{"compound": "reduced-density amorphous InGaZnO4 (ρ = 4.75 g cm⁻³)", "system": "O atom (of a hydroxyl; neighbours Ga at 1.98 Å (which has 4 O), In at 2.32 Å (5 O); H at 0.962 Å; 0.96 Å from the defect) at interstitial H (charge -1; as a hydroxyl; nearest metals Ga at 2.6 Å, In at 2.9 Å, In at 3.0 Å, Ga at 3.8 Å and Zn at 3.8 Å)", "method": "HSE06 ΔSCF on r2SCAN geometries", "remark": "a learned potential made the glass; metals trap two of the electrons, and in HSE06 such forms are almost never as stable as charge +1; without the cell's charged background, about 0.2 eV higher per unit of positive charge", "O 1s XPS binding energy shift vs. the mean over O atoms in the defect-free film [eV]": 0.46}
{"compound": "monoclinic HfO2", "space_group": "P21/c", "system": "N on O's site next to interstitial H, on the O site with 3 Hf neighbours at a mean 2.08 Å, net spin 1 μB at charge +1 and 0 μB at charge 0", "method": "HISS", "remark": "one charge is never the lowest (negative U); such values missed their lab check", "0 K emission peak width (FWHM) for capture of a CBM electron by the +1 charge state [eV]": 0.60}
{"compound": "β-silicon nitride", "system": "rhodium-for-silicon substitution (Rh_Si), total spin moment of 3 μB in the -2 charge state and 2 μB in the -3 charge state, with a metastable structure in the -3 charge state", "method": "HISS", "remark": "one charge is never the lowest (negative U)", "configuration-coordinate difference ΔQ between the q = -2 and q = -3 equilibrium geometries [amu^½ Å]": 2.65, "maximum atomic displacement between charge states -2 and -3 [Å]": 0.23}
{"compound": "bare Ru(0001)", "system": "reaction [C6H13S]* + Ru(tmm)(CO)3 → [C6H13S]Ru(tmm)(CO)2* + CO (Ru(tmm)(CO)3 = tricarbonyl(trimethylenemethane)ruthenium) at a full inhibitor layer of hexanethiol (bound by HexSH → C6H13S* + ½ H2; 5.7 per nm²), 1.57 nm² cell", "method": "rev-vdW-DF2//r2SCAN+rVV10", "remark": "not checked against measurements; a higher saddle may lie on the way; from a constrained structure, not a true saddle", "transition-state energy relative to the separated reactants [eV]": 2.64, "reaction barrier from the adsorbed state [eV]": 2.89}
{"compound": "gas-phase ligand exchange MoH2Cp2 + BCl3 → MoHCp2Cl + BHCl2", "method": "transition-state theory with Eckart tunneling on PW6B95-D3(BJ)//ωB97X-D3(BJ)", "remark": "not checked against measurements", "log10 k_HPL at 100 °C (k in cm³/molecule/s)": -19.6, "log10 k_HPL at 200 °C (k in cm³/molecule/s)": -18.7, "log10 k_HPL at 300 °C (k in cm³/molecule/s)": -18.1, "log10 k_HPL at 400 °C (k in cm³/molecule/s)": -17.7}
{"compound": "H on O's site in a stack of amorphous HfO2 between Pt(111) electrodes", "system": "1.9 Å from the electrode's outer plane at interface 1, at a site bonded to 2 Hf + 1 Pt, 9.9×10¹³ per cm²", "method": "HSE06", "remark": "one site in one model; the defect moves or rebonds away from this site; includes a wider rearrangement of the stack; run without spin; not checked against measurements", "ΔE_f at the gate-electrode Fermi level, H2 and O2 molecules as references [eV]": 1.39}
{"compound": "H-terminated Si(100)-(2×1) (one H per dimer atom)", "system": "C atom (in C5H6F3O2; bonded to H and 2 C) of reacted trifluoroacetylacetone (enol) (turned into C5H6F3O2 (with H from the slab, on Si)), adsorbate coverage of 0.85 per nm²", "method": "PBEsol ΔSCF on r2SCAN+rVV10 geometries", "remark": "its lab check passed, but had no case like this; other products may be lower", "C 1s BE (vs. E_vac of the adsorbate-free surface, one-point calibration to experiment) [eV]": 288.93}
{"compound": "P substituting for Ni at the Σ5 (310)[001] symmetric tilt grain boundary in CsCl-type NiAl", "system": "1.29 solute atoms per nm²", "method": "LAK + Landauer transport", "remark": "the same calculation in r2SCAN missed its lab check on pure metals' clean boundaries; may not be converged", "Δγ_GB (specific resistance change from the clean GB) [fΩ m²]": 0.182, "resistance–area product (RA) [fΩ m²]": 0.777, "electron reflection coefficient R (mean) [%]": 43.7, "ballistic Landauer conductance per unit area [×10¹⁵ S/m²]": 0.5618}
{"compound": "Zn at the Σ3 (111) symmetric tilt boundary about [1-10] in bcc Mo", "system": "substitutional at Mo site, 1.45 solute atoms/nm²", "method": "r²SCAN", "min. Zn-Mo interatomic distance, d_min [Å]": 2.46, "net Bader charge of the Zn solute atom [e]": -0.47, "segregation-induced normal expansion of the grain boundary, relative to the undecorated boundary [Å]": -0.07}
{"compound": "substitutional C at the Si site 1.6 Å below the Ni/Si-terminated NiSi(010) surface", "system": "axis convention b < a < c", "method": "rev-vdW-DF2", "remark": "metastable, as a structure with a displaced host atom lies lower", "height of C relative to the top atomic plane of the clean surface [Å]": -1.74, "off-site displacement of C [Å]": 0.29, "nearest C–Ni separation [Å]": 1.86, "Bader charge on C [e]": -0.71, "maximum host-atom displacement [Å]": 0.68}
{"compound": "bare W(110) surface", "system": "reaction Mo(NtBu)2(NMe2)2 → Mo(NtBu)2(NMe2)* + NMe2* (Mo(NtBu)2(NMe2)2 = bis(tert-butylimido)bis(dimethylamido)molybdenum) at a full inhibitor layer of butylphosphonic acid (bound by BuPO3H2 → PC4H10O3* + ½ H2; 5.4 per nm²), less one molecule per cell,, surface cell area 1.48 nm², p = 10 Pa", "method": "transition-state theory on r2SCAN+rVV10", "remark": "not checked against measurements; from a constrained structure, not a true saddle; its electronic state is in doubt; the final products' energy is unknown; the inhibitors move aside, over an unknown barrier; the reference layer relaxed to a lower form; with estimated vibrations", "log10(net TOF / s⁻¹) at 150 °C, without competing reactions": -110.9, "log10(net TOF / s⁻¹) at 250 °C, without competing reactions": -91.0, "log10(net TOF / s⁻¹) at 350 °C, without competing reactions": -77.4}
{"compound": "N at a subsurface interstitial site of Si-terminated tetragonal MoSi2(112)", "system": "1.2 nitrogen atoms per nm², in the most stable of the sites lying up to 2.15 Å under the surface", "method": "rev-vdW-DF2", "lowest of the three N normal-mode frequencies in a rigid host [cm-1]": 371, "middle of the three vibrational frequencies of N (host atoms fixed) [cm-1]": 408, "wavenumber ν̃ of the highest of three localised nitrogen vibrations in a static lattice [cm-1]": 808}
{"compound": "(101) surface of α-cristobalite SiO2 with 4.9 Q³ silanols/nm²", "system": "band of the bend of OH bonded to Si (mixed with the motion of the slab's own bonds; Si-O stretch of OH bonded to Si; the higher in wavenumber of 2 such; 5 modes per cell) at the reacting site before the step O-H* + Si(nPr)(OMe)3 → O-Si(nPr)(OMe)2* + MeOH, cell area 1.6 nm²", "method": "r2SCAN+rVV10", "remark": "not checked against measurements", "integrated IR absorption intensity per cell, polarised along the surface normal [km/mol]": 170}
{"compound": "amorphous In-Ga-O with In:Ga = 3:1", "system": "In atom (with a share of the trapped electrons; neighbours O at 2.08, 2.22, 2.26 and 2.29 Å; nearest metal In at 2.88 Å; 1.91 Å from the defect) at an O vacancy (charge 0; the missing O was bonded to 3 In and 1 Ga; nearest metals In at 1.9 Å, In at 2.2 Å, In at 2.5 Å, Ga at 3.1 Å and Ga at 3.5 Å)", "method": "HSE06 on r2SCAN geometries", "remark": "such values missed their lab check, which had only other elements; a learned potential made the glass; it may ionize in a larger cell; includes a lasting rearrangement of the glass; the sign means little, as η is near 1", "¹¹⁵In nuclear quadrupole coupling constant (C_Q) [MHz]": -229, "electric-field-gradient (EFG) asymmetry η": 0.92}
{"compound": "the gas-phase reaction HiPr-amd → CH3CH(CH3)NHC(CH3)N + CH3CHCH3", "system": "HiPr-amd: N,N'-diisopropylacetamidine", "method": "ωB97M-V//PBE0-D3(BJ) in PySCF", "remark": "not checked against measurements", "reaction enthalpy at 298 K [kJ/mol]": 322.2}
{"compound": "magnesium-doped tetragonal Hf0.5Zr0.5O2 (space group P42/nmc) with Mg on 3.12% of its cation sites and compensating vacancies on 1.56% of its O sites", "system": "epitaxially strained to the (001) plane of the polar phase at -1% biaxial strain, in its own lowest-energy orientation, single Zr16Hf15MgO63 SQS", "method": "r²SCAN", "remark": "the same calculation in r2SCAN+rVV10 missed its lab check", "ΔE relative to the polar Pca2_1 film [meV per formula unit]": 42.4}